Computed values

| compound | symmetry | method | remark | result |
|---|---|---|---|---|
| PbTaNO₂ | #74 | hybrid DFT (HSE06) | doubtful | m_e* 0.36 m₀ |
| W₂Ru₅Al | #38 | DFT (PBEsol) | without LO-TO splitting | ω_max(Γ) 353 cm-1 |
| BaSnCuSe₃ | #11 | DFT (r2SCAN) | - | shortest Se–X distance (X in the first shell) 2.424 Å; longest Se–neighbour distance in the first coordination sphere 2.900 Å |
| VRhCoPd | #47 | DFT (r2SCAN) | doubtful | near-Fermi-level density of states (DOS, window half-width ≈ 0.2 eV) 0.622 states/eV per atom; mean Fermi speed 3.456 10⁵ m/s; spin polarization near E_F -82.03 %; max. atomic spin moment m_s 1.782 μ_B |